DFT results

ZrCrMnOs (space group I-4m2), in the ZrMoMnOs lattice / DFT (LDA) (remark: doubtful) / total magnetic moment per atom 0.10 μB/atom
InGaAlAs3 (space group P3m1) / DFT-PBEsol / lowest zone-center optical phonon frequency (negative if imaginary) 42.80 cm-1
PtNi3Ge4 (space group Pm) / MACE-MPA-0 (machine-learned potential) (remark: without LO-TO splitting) / top zone-centre optical mode 256 cm-1
Zn3PBi (space group Pmmm), at 16 GPa / DFT-r2SCAN / average DOS within approximately ±0.4 eV of the Fermi level 0.198 states/eV per atom
Cu2NiSn (space group Amm2), (001) plane strained biaxially by -1% / DFT-PBEsol / longest Sn–neighbour distance in the first coordination sphere 2.714 angstrom / lattice strain perpendicular to the (001) planes 1.167 %
Hf3SnO8 (space group P-4m2), external pressure of 2 GPa / DFT-r2SCAN / unit-cell parameter a 3.553 angstrom / unit-cell parameter c 10.44 angstrom / crystallographic density Dx 9.857 g/cc / mean nearest-neighbour distance 2.038 angstrom / smallest first-neighbour distance of hafnium 2.034 angstrom / longest Hf–neighbour distance in the first coordination sphere 2.039 angstrom
MoTaSi2 (space group R-3m) / PET-MAD-S 1.6 (machine-learned potential) / arithmetic mean of the Voigt and Reuss shear moduli 62.14 GPa / Young's modulus (Voigt–Reuss–Hill average) 165.1 GPa / C11 235.8 GPa / C12 106.8 GPa / C13 136.6 GPa / C33 211.8 GPa
Ba (space group Im-3m) / DFT-PBE / average DOS within approximately ±0.4 eV of the Fermi level 1.415 states/eV per atom / Drude ħω_p (rms average over x, y and z) 3.044 eV / orientationally averaged ρλ figure of merit 22.63 10⁻¹⁶ Ω m²